Simulation summary

crystal & symmetry & case & theory & result \\
\hline
YCr0.5Mn0.5O3 & Pnma & random alloy & r²SCAN+U & mixing energy 15.2 meV/atom; interaction parameter 0.303 eV per shared site; net spin moment 0.70 μB/atom; density 5.67 g/cm³; volume above Vegard's law -0.2 % \\
Sn0.485Zr0.515Se2 & P-3m1 & random alloy & r²SCAN+rVV10 & mixing energy 46.2 meV/atom; interaction parameter 0.554 eV per shared site; density 5.53 g/cm³; volume above Vegard's law 1.1 % \\
Ba4GeAsP3 & P-43n, #218 & randomly substituted solid solution & r²SCAN+rVV10 & mixing energy 1.5 meV/atom; interaction parameter 0.018 eV per shared site; density 4.59 g/cm³; volume above Vegard's law 0.0 % \\
Ga0.733Ir0.267As & F-43m & random alloy & r2SCAN meta-GGA & mixing energy 98.6 meV/atom; interaction parameter 1.008 eV per shared site; net spin moment 0.00 μB/atom; density 6.64 g/cm³; volume above Vegard's law 0.4 % \\
Ge(Se0.75S0.25)2 & Fdd2, #43 & randomly substituted solid solution & r²SCAN+rVV10 & mixing energy 2.7 meV/atom; interaction parameter 0.021 eV per shared site; density 4.07 g/cm³; volume above Vegard's law 0.0 % \\
Cu2ZnSi0.25Sn0.75S4 & Pmn21, #31 & randomly substituted solid solution & r2SCAN meta-GGA & mixing energy 5.7 meV/atom; interaction parameter 0.243 eV per shared site; density 4.47 g/cm³; volume above Vegard's law 0.0 % \\
GaP0.636As0.364 & F-43m & random alloy & r2SCAN meta-GGA & mixing energy 5.7 meV/atom; interaction parameter 0.049 eV per shared site; density 4.59 g/cm³; volume above Vegard's law -0.1 % \\
Gd2Ti0.75Sn1.25O7 & Fd-3m, #227 & randomly substituted solid solution & r2SCAN meta-GGA & mixing energy 5.0 meV/atom; interaction parameter 0.118 eV per shared site; net spin moment 0.00 μB/atom; density 7.28 g/cm³; volume above Vegard's law 0.0 % \\